Si6Sn3GeC2 (P3) was studied in DFT-PBE (remark: doubtful: it includes the strain energy of another functional's geometry), where its energy of mixing from Si2SnGe and Si2SnC in the P31m structure equals -49.93 meV/atom.